Simulation summary

stannite Ag2ZnSnS4, ε_biax = +0.5% in the (001) plane | PET-OMAD-S (machine-learned potential) | E_strained − E_unstrained: 0.208 meV/atom | average in-plane stress (tensile positive): 0.287 GPa
orthorhombic AlB4N5 in Imm2, ε_biax = +2% in the (001) plane | PET-OMat-S+D3(BJ) (machine-learned potential) | E_strained − E_unstrained: 10.18 meV/atom | average in-plane stress (tensile positive): 11.94 GPa
2H-GaP, +0.8% axial strain in the [11-20] direction | PBEsol | E_strained − E_unstrained: 0.461 meV/atom | applied uniaxial stress (σ > 0 for tension): 1.101 GPa
trigonal MgHgZn2Te4 in P3m1, ε_biax = -3% in the (0001) plane | r2SCAN | E_strained − E_unstrained: 15.41 meV/atom | average in-plane stress (tensile positive): -2.704 GPa
D022 VPt3 in I4/mmm, +1.5% axial strain in the [110] direction | PET-OMat-S (machine-learned potential) | E_strained − E_unstrained: 2.784 meV/atom | applied uniaxial stress (σ > 0 for tension): 3.823 GPa
orthorhombic Ba3Sn2O7 in Cmmm, ε_biax = +2% in the (001) plane | PBEsol | E_strained − E_unstrained: 5.786 meV/atom | average in-plane stress (tensile positive): 2.753 GPa
chalcopyrite CuBS2, +0.5% axial strain in the [110] direction | r2SCAN | E_strained − E_unstrained: 0.199 meV/atom | applied uniaxial stress (σ > 0 for tension): 0.910 GPa
β-MoGe2 in I4/mmm, +1.6% axial strain in the [001] direction | SevenNet-0 (machine-learned potential) | E_strained − E_unstrained: 2.098 meV/atom | applied uniaxial stress (σ > 0 for tension): 2.634 GPa
monoclinic Cu2CdSiSSe3 in Cm, under uniaxial strain of +1.6% in the [100] direction, other dimensions fixed | PBEsol | E_strained − E_unstrained: 1.929 meV/atom | applied uniaxial stress (σ > 0 for tension): 1.817 GPa
monoclinic LuScAu2O6 in P2/m, ε_biax = +1.5% in the (100) plane | r2SCAN | E_strained − E_unstrained: 6.610 meV/atom | average in-plane stress (tensile positive): 5.158 GPa
Na3InP2 in Ibam, -3% biaxial strain in the (001) plane, other dimensions held | WC | E_strained − E_unstrained: 7.052 meV/atom | average in-plane stress (tensile positive): -1.662 GPa
Pt2Pd3 in I4/mmm, +1% biaxial strain in the (110) plane | SevenNet-l3i5 (machine-learned potential) | E_strained − E_unstrained: 1.380 meV/atom | average in-plane stress (tensile positive): 1.380 GPa
tetragonal ordered LiCl0.5I0.5 in I-42d, ε_biax = +1.5% in the (001) plane | PBEsol | E_strained − E_unstrained: 0.550 meV/atom | average in-plane stress (tensile positive): 0.225 GPa
InGaSeTe in P3m1, -0.5% biaxial strain in the (0001) plane | rVV10 | E_strained − E_unstrained: 0.354 meV/atom | average in-plane stress (tensile positive): -0.367 GPa
rhombohedral ordered Rb0.8K0.2H in R-3m, ε_biax = -2% in the (0001) plane | r2SCAN | E_strained − E_unstrained: 1.682 meV/atom | average in-plane stress (tensile positive): -0.530 GPa
orthorhombic BeCdSeTe in Pmm2, ε_biax = +1% in the (100) plane | optPBE-vdW | E_strained − E_unstrained: 1.504 meV/atom | average in-plane stress (tensile positive): 0.984 GPa
SrLi2GeS2Se2 in C2, +2% biaxial strain in the (001) plane, other dimensions held | rev-vdW-DF2 | E_strained − E_unstrained: 5.391 meV/atom | average in-plane stress (tensile positive): 1.812 GPa
tetragonal BaZrO3 in I4/mcm, ε_biax = -3% in the (001) plane | rVV10 | E_strained − E_unstrained: 26.00 meV/atom | average in-plane stress (tensile positive): -9.187 GPa
rhombohedral Ba3Sb2O8 in R-3m, ε_biax = +2.4% in the (0001) plane | r2SCAN+rVV10 | E_strained − E_unstrained: 6.480 meV/atom | average in-plane stress (tensile positive): 2.410 GPa
Sn3Ge4C in P3m1, +1% uniaxial strain along [0001] | HSE06 | E_strained − E_unstrained: 1.160 meV/atom | applied uniaxial stress (σ > 0 for tension): 1.505 GPa
tetragonal WPtAg in P4/nmm, ε_biax = +2.4% in the (001) plane | PET-OMat-S (machine-learned potential) | E_strained − E_unstrained: 16.90 meV/atom | average in-plane stress (tensile positive): 6.611 GPa
GaAl3N4 in R3m, +2% biaxial strain in the (0001) plane | PBEsol | E_strained − E_unstrained: 12.16 meV/atom | average in-plane stress (tensile positive): 8.898 GPa
In2GaTe3 in P-3m1, +2% biaxial strain in the (0001) plane | PBEsol (remark: doubtful) | E_strained − E_unstrained: 3.449 meV/atom
rhombohedral CdPbF6 in R-3, ε_biax = +3% in the (0001) plane, all other strains zero | PBEsol | E_strained − E_unstrained: 1.684 meV/atom | average in-plane stress (tensile positive): 0.509 GPa
Si3Ge2Sn in I-4m2, +2.4% uniaxial strain along [001] | LDA | E_strained − E_unstrained: 3.859 meV/atom | applied uniaxial stress (σ > 0 for tension): 2.378 GPa
rhombohedral CdHgSeTe in R3m, ε_biax = +3% in the (0001) plane | Stillinger-Weber (force field) | E_strained − E_unstrained: 14.09 meV/atom | average in-plane stress (tensile positive): 2.379 GPa
tetragonal MgTaCo2 in P4/mmm, ε_biax = +1.6% in the (001) plane, all other strains zero | PET-OMat-S (machine-learned potential) | E_strained − E_unstrained: 7.023 meV/atom | average in-plane stress (tensile positive): 4.722 GPa
cubic Ag3SO4F in P-43m, -1% axial strain in the [110] direction | r2SCAN+D4 | E_strained − E_unstrained: 0.103 meV/atom | applied uniaxial stress (σ > 0 for tension): -0.246 GPa
Sb2Se2Te in R3m, -2% uniaxial strain along [0001] | r2SCAN+D3(BJ) | E_strained − E_unstrained: 1.186 meV/atom | applied uniaxial stress (σ > 0 for tension): -0.670 GPa
tetragonal CsAgMgTe2 in I-4m2, under uniaxial strain of +3% in the [100] direction, other dimensions fixed | PBEsol | E_strained − E_unstrained: 4.422 meV/atom | applied uniaxial stress (σ > 0 for tension): 1.456 GPa
AlAs, -3% axial strain in the [110] direction | LAK | E_strained − E_unstrained: 8.595 meV/atom | applied uniaxial stress (σ > 0 for tension): -3.940 GPa
trigonal ordered HgSe0.5Te0.5 in P3m1, +1.5% axial strain in the [1-100] direction | Stillinger-Weber (force field) | E_strained − E_unstrained: 0.973 meV/atom | applied uniaxial stress (σ > 0 for tension): 0.682 GPa